Computed values

amorphous SiO2 with 4.1 OH per nm², reaction O-[C3H9Si]* + TaCl5 → O-TaCl4* + [C3H9Si]Cl at a full inhibitor layer of (dimethylamino)trimethylsilane (bound by SiMe3(NMe2) + H* → SiC3H9* + C2H7N; 2.8 per nm²), less one molecule per cell,, 1.45 nm² cell, gas at 10 Pa | transition-state theory on HSE06-D3(BJ)//r2SCAN+rVV10 (remark: not checked against measurements; one patch of a glass that a learned potential made; the slab has a lower form; with estimated vibrations) | log10 of the rate constant from the adsorbed state in s⁻¹ at 400 °C -0.8